DFT results

formula & symmetry & case & functional & theoretical bandgap energy [eV] & measured \\
\hline
cubic CdF2(110) surface & - & 15.2 Å thick & PBE0@PBE & 5.77 & bulk CdF2 (Fm-3m): band gap 8.0 eV (approximate value) \\
monoclinic Ga3AlN4(010) surface & Cm & 7.9 Å thick & GGA-PBEsol & 1.95 & Al0.25Ga0.75N (alloy, amorphous): optical gap 4.1 eV (film, from transmission cutoff near 300 nm, UV-visible transmission) \\
tetragonal ZrHfO4 & I4_1/a & - & GGA-PBE & 4.23 & - \\
tetragonal Nb3Ta2CN4(110) surface & I4/mmm & 6.6 Å thick & r²SCAN & 0.00 & - \\